Compound, Method, Remark, Result
O2_Se in free-standing monolayer 1T-SnSe2, dielectric-dependent range-separated hybrid r2SCAN, one charge is never the lowest in HSE06 (negative U); such values missed their lab check, transition level above valence band (+1/0) 0.50 eV; transition level below conduction band (+1/0) 1.86 eV; transition level relative to the vacuum level (+1/0) -6.54 eV
gas-phase addition of SiH2Cl2 to MoOF4 to form Mo(SiH2ClO)ClF4, transition-state theory with Eckart tunneling on ωB97M-V//ωB97X-D3(BJ), not checked against measurements; may be far slower at low pressure, "log10 of the rate constant in cm³ molecule⁻¹ s⁻¹ (100 °C, high-pressure limit) -31.9; log10 of the rate constant in cm³ molecule⁻¹ s⁻¹ (200 °C, high-pressure limit) -28.3; log10 of the rate constant in cm³ molecule⁻¹ s⁻¹ (300 °C, high-pressure limit) -25.9; log10 of the rate constant in cm³ molecule⁻¹ s⁻¹ (400 °C, high-pressure limit) -24.2"